| Formula | Space group | Case | experiment | Method | Remark | Result |
|---|---|---|---|---|---|---|
| Ca2Ni3CuSnSi | P3m1 | on the lattice of Ca2Ni3CuSiGe | - | MACE-MPA-0 (machine-learned potential) | - | modulus of rigidity (Hill average) 34.34 GPa; Hill-averaged Young's modulus 88.09 GPa; C11 165.9 GPa; C12 72.45 GPa; C13 31.04 GPa; C33 74.57 GPa |
| Al2Ni | I4/mcm | - | - | LDA | - | DOS within ~0.4 eV of EF 0.410 states/eV per atom |
| Ir12Co2Ni | I4/m | -0.8% biaxial strain in the (001) plane | - | PBEsol+SOC | - | total magnetic moment per atom 0.21 μ_B/atom |
| ordered Cd0.6Hg0.4Te | Imm2 | - | - | PET-OMAD-S (machine-learned potential) | without LO-TO splitting | top zone-centre optical mode 151 1/cm |
| Sb2InSn | P4/mmm | - | - | HISS | - | wavenumber of the lowest-lying optical phonon at the Brillouin zone centre (negative if imaginary) 27.66 1/cm |
| ordered Mg0.5Zn0.5S | P3m1 | - | - | PBEsol | - | wavenumber of the lowest-lying optical phonon at the Brillouin zone centre (negative if imaginary) 74.23 1/cm |
| Cs4Mg2Cd2BiSb3 | Fmm2 | at 1.5 GPa | - | PBE0 | - | calculated band gap 1.32 eV |
| Cd6S2SeTe3 | C2/m | - | - | r2SCAN | - | calculated band gap 0.00 eV |
| NbCoCu4 | F-43m | - | - | r2SCAN+rVV10 | doubtful: a missing or small moment may come from starting with too little spin, or none | ΔEf 0.13 eV atom⁻¹ |
| Al5NAs2Sb2 | Cm | at 0.5 GPa | - | r2SCAN | - | lattice parameter along the a axis 6.844 angstrom; lattice constant b 4.081 angstrom; cell parameter along the c axis 16.52 angstrom; density 3.942 g/cm^3; average nearest-neighbor distance 2.310 angstrom; min. Sb–1NN distance 2.565 angstrom |
| Al3Cu4 | I4/mmm | -1% uniaxial strain along [001] | unstrained Al3Cu4 (monoclinic): band gap 0 eV (metallic, no gap) | optPBE-vdW | - | calculated band gap 0.00 eV |
| Sc5Bi4Se | Immm | - | - | PBEsol | - | mean atomic volume 24.9 Å^3/atom |